When Hf₃Cu in P4/mmm, No. 123 is calculated with DFT (r2SCAN), the transverse acoustic velocity v_T in polycrystalline form is 2.054 km s⁻¹ and the Debye temperature from elastic constants is 254.2 K.